{"formula": "lanthanum-doped Hf0.5Zr0.5O2 in the polar Pca2_1 phase, La on 12.5% of cation sites with compensating V_O on 3.12% of O sites", "case": "coherently strained (111) film, 0% biaxial, disorder represented by one Hf14Zr14La4O62 quasirandom cell, single ferroelectric domain, 1-axis long, 3-axis parallel to the fluorite-referenced polarization", "xc": "r2SCAN+rVV10", "remark": "not checked against measurements", "elastic stiffness coefficient c44 (Voigt notation) [GPa]": 64, "elastic stiffness coefficient c55 (Voigt notation) [GPa]": 56, "elastic stiffness coefficient c66 (Voigt notation) [GPa]": 78}
{"formula": "polar orthorhombic (Pca21) ZrO2 with Sc on 3.12% of the cation sites and F on 1.56% of the anion sites", "case": "stress-free, one quasi-random Zr31ScO63F cell, single domain, axis 1 the long one and 3 along the polarization as counted from fluorite", "xc": "hybrid DFT (HSE06)", "remark": "not checked against measurements", "elastic stiffness coefficient c44 (Voigt notation) [GPa]": 89, "elastic stiffness coefficient c55 (Voigt notation) [GPa]": 82, "elastic stiffness coefficient c66 (Voigt notation) [GPa]": 120}